Computed values

cubic diindium trioxide, migration of the Mg$_{\mathrm{In}}$–V$_{\mathrm{In}}$ pair, path: the lowest for long-range travel, charge -4 | DFT-HSE06 (remark: the pair may not be bound; a rival form or path lies close; not checked against measurements) | lowest principal value of the elastic dipole difference, saddle point minus orientation-averaged ground state (positive = expansive) -2.9 eV | ΔP$_{2}$ (ΔP$_{1}$ ≤ ΔP$_{2}$ ≤ ΔP$_{3}$), principal values of the saddle-point elastic dipole minus the orientation-averaged ground-state dipole, positive = expansive 1.6 eV | largest principal value of the saddle-point elastic dipole tensor relative to the orientationally averaged ground-state dipole tensor (positive for lattice expansion) 13.2 eV
4H-carborundum, interstitial nickel (Ni$_{\mathrm{i}}$) diffusion, path: the lowest for long-range travel within one plane, charge 0 | DFT-PBEsol (remark: not checked against measurements) | lowest principal value of the elastic dipole difference, saddle point minus orientation-averaged ground state (positive = expansive) -0.3 eV | ΔP$_{2}$ (ΔP$_{1}$ ≤ ΔP$_{2}$ ≤ ΔP$_{3}$), principal values of the saddle-point elastic dipole minus the orientation-averaged ground-state dipole, positive = expansive 7.4 eV | largest principal value of the saddle-point elastic dipole tensor relative to the orientationally averaged ground-state dipole tensor (positive for lattice expansion) 12.4 eV
monoclinic gallium sesquioxide, interstitial platinum (Pt$_{\mathrm{i}}$) diffusion, path: the lowest for long-range travel along one line, charge 0 | DFT-PBEsol (remark: not checked against measurements) | lowest principal value of the elastic dipole difference, saddle point minus orientation-averaged ground state (positive = expansive) -1.4 eV | ΔP$_{2}$ (ΔP$_{1}$ ≤ ΔP$_{2}$ ≤ ΔP$_{3}$), principal values of the saddle-point elastic dipole minus the orientation-averaged ground-state dipole, positive = expansive 2.4 eV | largest principal value of the saddle-point elastic dipole tensor relative to the orientationally averaged ground-state dipole tensor (positive for lattice expansion) 6.1 eV
alpha-quartz silicon(IV) oxide in #154, interstitial beryllium (Be$_{\mathrm{i}}$) diffusion, path: the lowest for long-range travel along one line, charge +2 | DFT-PBEsol (remark: not checked against measurements) | lowest principal value of the elastic dipole difference, saddle point minus orientation-averaged ground state (positive = expansive) -2.5 eV | ΔP$_{2}$ (ΔP$_{1}$ ≤ ΔP$_{2}$ ≤ ΔP$_{3}$), principal values of the saddle-point elastic dipole minus the orientation-averaged ground-state dipole, positive = expansive -0.2 eV | largest principal value of the saddle-point elastic dipole tensor relative to the orientationally averaged ground-state dipole tensor (positive for lattice expansion) 0.3 eV